{"compound": "clean (100) surface of silicon with buckled dimers in a p(2×2) arrangement", "system": "one impact of a neutral 25 eV Ar atom, incident at 75° from the normal, on a line that passes 1.56 Å from Si at the top and 1.55 Å from Si 0.7 Å below the top, slab at 0 K", "method": "r²SCAN molecular dynamics", "remark": "not checked against measurements; one trajectory, not a mean", "number of the slab's bonds left broken": 0.00}
{"compound": "α-quartz SiO₂(0001) with 9.7 geminal silanols per nm² after 9.7 OH per nm² were exchanged for F", "system": "one impact of a neutral 50 eV Ar atom, normal-incidence trajectory, lateral offset 1.19 Å from F (1.3 Å above top) and 1.39 Å from Si (at top), T = 0 K", "method": "r²SCAN molecular dynamics", "remark": "not checked against measurements; one trajectory, not a mean", "number of the slab's bonds left broken (between the atoms that remain, after relaxing)": 1, "number of new bonds in the slab (between the atoms that remain, after relaxing)": 2}
{"compound": "chlorinated HfO₂(-111) (monoclinic) with 2.3 terminal Cl and 6.9 bridging Cl per square nanometre", "system": "one impact of a neutral 15 eV Ar atom, incident along the normal, aimed at a point 0.1 Å from the highest Hf atom, on a line that passes 0.10 Å from Hf at the top and 1.27 Å from O 1.5 Å below the top, slab at 0 K", "method": "r²SCAN molecular dynamics", "remark": "not checked against measurements; one trajectory, not a mean", "number of the slab's bonds left broken": 0.00}
{"compound": "TiN(100) surface without adsorbates", "system": "one impact of a neutral 5 eV O atom, incident along the normal, aimed at a point 0.1 Å from the highest Ti atom, on a line that passes 0.10 Å from Ti 0.2 Å below the top and 0.10 Å from N 2.2 Å below the top, slab at 0 K", "method": "r²SCAN molecular dynamics", "remark": "not checked against measurements; one trajectory, not a mean", "number of the slab's bonds left broken": 0.00}
{"compound": "WS₂ (monolayer)", "system": "one impact of a neutral 25 eV Ar atom, normal incidence, impact parameter 1.08 Å to a topmost S and 1.12 Å to W at 1.6 Å below the top, T = 0 K", "method": "r²SCAN molecular dynamics", "remark": "not checked against measurements; a longer run might end differently; one trajectory, not a mean", "number of the slab's bonds left broken": 0.00}
{"compound": "amorphous Al₂O₃ with fluorine, reconstructed", "system": "one impact of a neutral 25 eV Ar atom, impacting along the normal, with in-plane distances of 0.41 Å from Al (1.6 Å below the surface top) and 1.94 Å from O (0.8 Å below the surface top), at 0 K", "method": "r²SCAN molecular dynamics", "remark": "not checked against measurements; one trajectory, not a mean; a learned potential made the glass", "number of the slab's bonds left broken": 0.00}
{"compound": "rearranged configuration of F- and NH-bearing amorphous Si₃N₄", "system": "one impact of a neutral 25 eV Ne atom, normal-incidence trajectory, lateral offset 1.77 Å from H (0.7 Å above top) and 1.30 Å from N (at top), T = 0 K", "method": "r²SCAN molecular dynamics", "remark": "not checked against measurements; one trajectory, not a mean; a learned potential made the glass", "number of the slab's bonds left broken": 0.00}
{"compound": "W(110) without adsorbates", "system": "one impact of a neutral 25 eV Xe atom, impact along the surface normal, target point offset 0.1 Å from the highest W, lateral distances 0.10 Å to top W and 1.48 Å to subsurface W (2.1 Å deep), substrate temperature 0 K", "method": "r²SCAN molecular dynamics", "remark": "not checked against measurements; one trajectory, not a mean", "number of the slab's bonds left broken": 0.00}